First-principles data

Within HISS, AgGdO (P4/nmm) is found to have a lowest Γ-point phonon frequency excluding acoustic modes (imaginary reported as negative) of 40.99 1/cm.
InCu2Rh (P4/mmm) (+2.4% uniaxial strain parallel to [001]) was studied in DFT (PBEsol), where its V/N equals 14 A^3/atom.